According to DFT (r2SCAN), an O atom (bonded to 4 In; 3.97 Å from the defect) at interstitial H (charge +1; as a hydroxyl; nearest metals Ga at 2.6 Å, In at 2.6 Å, In at 2.8 Å, In at 3.0 Å and In at 3.3 Å) in amorphous In-Ga-Zn-O (In:Ga:Zn = 4:1:1) (remark: not checked against measurements; a learned potential made the glass; the structure isn't a minimum in HSE06; includes a lasting rearrangement of the glass; without the cell's charged background, about 0.2 eV higher per unit of positive charge; with the core hole its sign may differ) has an initial-state O 1s core-level binding energy shift relative to the O average in the defect-free film of -0.10 eV and an initial-state O 1s core-level binding energy shift relative to the same atom in the defect-free structure of 0.07 eV.
At the DFT (r2SCAN) level, a single O atom inserted into amorphous W<sub>39</sub>Si<sub>23</sub>N<sub>38</sub> (in one cell, at the highest saddle of the easiest endless path, with nearby atoms Si 1.70, Si 1.76, Si 1.83, W 2.42 Å away, without zero-point energy) (remark: not checked against measurements; a site's energy may be too low, if the glass itself settled; a cell of the glass isn't fully settled; the settled glass's own saddles weren't calculated, which makes the barrier unsure; a most stable site has a host atom moved to another place, and a lower one may have been missed; a lower path may have been missed; for H in metallic glasses such barriers are mostly above the measured ones; a learned potential made the glass) shows an activation energy for diffusion of 3.48 eV.
According to DD-PBE0 on HSE06 geometries, Ta on Si's site in 4H-SiC (space group P63mc) (4H polytype, charge -1, spin 1, on the quasi-cubic site of Si, about C3v symmetry, nucleus: Si with 4 C at 1.86 to 1.91 Å, 3.31 Å from the atom with the most spin, mean of 3 alike) has a N↑ − N↓ in the atom's Voronoi cell of 0.020 electrons.
At the RPBE//r²SCAN+rVV10 level, the reaction O-Zr(C5H5)(NMe2)2* + H2 → O-ZrH(C5H5)(NMe2)* + HNMe2 (co-reactant's ligand exchange; following O-H* + ZrCp(NMe2)3 → O-Zr(C5H5)(NMe2)2* + HNMe2; the grafted Zr is bonded to one O of the surface) on α-cristobalite SiO<sub>2</sub>(101) with a single-silanol surface concentration of 4.9 × 10¹⁴ cm⁻² (1.63 nm² supercell) (remark: not checked against measurements; other bonds change too) shows a ΔE<sub>rxn</sub> (separated reactants → separated products) of -0.60 eV and an E(adsorbed products before desorption) − E(separated reactants) of 0.43 eV.